First-principles data

| Crystal | Symmetry | Case | Method | Remark | Result |
|---|---|---|---|---|---|
| TaTiC (11-20) | R3m, no. 160 | 6.2 Å thick | PBEsol | - | N(E) within ~0.2 eV of E<sub>F</sub> 0.932 states/eV per atom |
| ScB<sub>2</sub>N<sub>3</sub> (110) | C2/m, no. 12 | 7.6 Å thick | PBE | - | mean nearest-neighbour distance 1.517 Å; slab thickness between the outermost nuclei 7.371 Å; shortest interatomic distance d<sub>min</sub> 1.309 Å |
| Mg2SSe | R3m | (11-20) surface, 6.1 Å film | HSE06@PBE | - | ionisation energy 6.6 eV |
| HgY | Pm-3m, no. 221 | - | r2SCAN | - | N(E) within ~0.2 eV of E<sub>F</sub> 0.762 states/eV per atom; Fermi-surface average of v<sub>F</sub> 4.829 10⁵ m/s |
| Sc3Ga2N5 | R-3m | - | LDA | - | density ρ 5.626 g/cc; mean nearest-neighbour distance 2.154 Å; lattice parameter along the a axis 3.090 Å; lattice parameter c 36.88 Å; mean Ga–neighbor distance (6 nearest neighbors) 2.133 Å |
| Ti2GaAs3 | P-6m2 | - | PBE | - | lattice parameter along the a axis 3.614 Å; lattice parameter c 10.43 Å |
| Al<sub>2</sub>NP | P3m1, no. 156 | - | B3LYP | - | calculated widest band gap in the vicinity of the Fermi level 0.778 eV; calculated ε(lowest unoccupied) − ε(highest occupied) 0.778 eV |
| monoclinic Sb₂SeSTe | P2/m | isolated sheet, 3 layers thick | r2SCAN | - | calculated E<sub>g</sub>^dir 0.678 eV |
| NbTaAl<sub>2</sub>O<sub>8</sub> | Immm, no. 71 | - | SevenNet-0 (machine-learned potential) | - | polycrystalline transverse sound velocity 4.166 km s⁻¹; elastic-constant Debye temperature T<sub>D</sub> 628.9 K |
| Li<sub>3</sub>As | Fm-3m, no. 225 | neutral As-site vacancy, 64 atoms/cell | PW91 | doubtful | calculated widest band gap in the vicinity of the Fermi level 1.039 eV |
| CsCl-type GdCd | Pm-3m | (110) surface, 5.3 Å film | PBEsol | doubtful | N(E) within ~0.2 eV of E<sub>F</sub> 1.994 states/eV per atom; spin polarization ratio near the Fermi energy -26.04 % |
| ordered Hf<sub>0.5</sub>Ti<sub>0.5</sub>C | R-3m, no. 166 | Ta-for-Ti substitution, 1 of 7 replaced | LDA | - | lattice parameter along the a axis 3.141 Å; lattice parameter c 15.35 Å; doped-site bond distance d<sub>avg</sub>, averaged over the 6 nearest neighbours 2.191 Å; per-atom volume change ΔV/V<sub>0</sub> 0.649 % |
| VTi<sub>4</sub>N<sub>5</sub> (001) | Immm, no. 71 | 7.4 Å thick | r2SCAN | - | work function φ 3.0 eV |
| BiInSr<sub>4</sub> | P4mm, no. 99 | - | PBE | - | average volume per atom 41 Å³ per atom |
| WTiGe<sub>2</sub>Si<sub>2</sub> (110) | F222, no. 22 | 6.2 Å thick | PBEsol | - | N(E) within ~0.2 eV of E<sub>F</sub> 0.576 states/eV per atom |
| InGaAsBi | R3m | (11-20) surface, 4.4 Å film | HSE06+D4 | - | calculated E<sub>g</sub>^dir 1.958 eV |